DFT-r2SCAN gives ZrNbN2 [Pbcm] an imaginary part of the interband dielectric function at 0.5 eV of 25, an imaginary part of the interband dielectric function at 0.75 eV of 21, an imaginary part of the interband dielectric function at 1 eV of 13, an imaginary part of the interband dielectric function at 1.25 eV of 9.7, an imaginary part of the interband dielectric function at 1.5 eV of 9.1 and an imaginary part of the interband dielectric function at 2 eV of 10.

DFT-r2SCAN gives Ta6CrRh [I4/mmm] an imaginary part of the interband dielectric function at 0.5 eV of 85, an imaginary part of the interband dielectric function at 0.75 eV of 54, an imaginary part of the interband dielectric function at 1 eV of 51, an imaginary part of the interband dielectric function at 1.25 eV of 44, an imaginary part of the interband dielectric function at 1.5 eV of 34 and an imaginary part of the interband dielectric function at 2 eV of 23.

DFT-r2SCAN gives Sc3IrGa3 [C2/m] an imaginary part of the interband dielectric function at 3 eV of 11 and an imaginary part of the interband dielectric function at 5 eV of 11.

DFT-r2SCAN predicts that Y3Ni2Sn7 [Cmmm] has an imaginary part of the interband dielectric function at 0.5 eV of 75, an imaginary part of the interband dielectric function at 0.75 eV of 53, an imaginary part of the interband dielectric function at 1 eV of 49, an imaginary part of the interband dielectric function at 1.25 eV of 40, an imaginary part of the interband dielectric function at 1.5 eV of 32 and an imaginary part of the interband dielectric function at 2 eV of 20.

DFT-r2SCAN predicts that BaPdCu [P-6m2] has an imaginary part of the interband dielectric function at 3 eV of 9.6 and an imaginary part of the interband dielectric function at 5 eV of 3.8.

DFT-r2SCAN gives Ca4MgAu5 [P4/mmm] an imaginary part of the interband dielectric function at 3 eV of 4.8 and an imaginary part of the interband dielectric function at 5 eV of 5.0.

DFT-r2SCAN predicts that TiTa2P [Cmcm] has an imaginary part of the interband dielectric function at 3 eV of 18 and an imaginary part of the interband dielectric function at 5 eV of 11.

DFT-r2SCAN gives PdTi4S8 [R-3m] an imaginary part of the interband dielectric function at 3 eV of 7.6 and an imaginary part of the interband dielectric function at 5 eV of 7.8.

r2SCAN+rVV10 gives K3Ag2Cl7 [I4/mmm] an imaginary part of the interband dielectric function at 0.5 eV of 6.0, an imaginary part of the interband dielectric function at 0.75 eV of 8.7, an imaginary part of the interband dielectric function at 1 eV of 8.7, an imaginary part of the interband dielectric function at 1.25 eV of 4.9, an imaginary part of the interband dielectric function at 1.5 eV of 1.7 and an imaginary part of the interband dielectric function at 2 eV of 0.69.

DFT-r2SCAN gives Ti3MnCo4 [R-3m] an imaginary part of the interband dielectric function at 0.5 eV of 64, an imaginary part of the interband dielectric function at 0.75 eV of 32, an imaginary part of the interband dielectric function at 1 eV of 17, an imaginary part of the interband dielectric function at 1.25 eV of 12, an imaginary part of the interband dielectric function at 1.5 eV of 15 and an imaginary part of the interband dielectric function at 2 eV of 23.

DFT-r2SCAN predicts that SrInGa [Imm2] has an imaginary part of the interband dielectric function at 0.5 eV of 31, an imaginary part of the interband dielectric function at 0.75 eV of 27, an imaginary part of the interband dielectric function at 1 eV of 28, an imaginary part of the interband dielectric function at 1.25 eV of 29, an imaginary part of the interband dielectric function at 1.5 eV of 28 and an imaginary part of the interband dielectric function at 2 eV of 29.

DFT-r2SCAN predicts that Li2MgIn [Fm-3m] has an imaginary part of the interband dielectric function at 3 eV of 7.6 and an imaginary part of the interband dielectric function at 5 eV of 2.5.